Simulation summary

Zr<sub>2</sub>HfSe<sub>6</sub> (space group P-3m1, trigonal) | DFT (r2SCAN) | net magnetic moment μ: 0.00 μB per atom
KNa2ScI6 (space group R3, no. 146) | diffusion Monte Carlo on cohesion (with LDA's fixed nodes, against r2SCAN+rVV10) | diffusion Monte Carlo correction to the cohesive energy: -0.05 eV per atom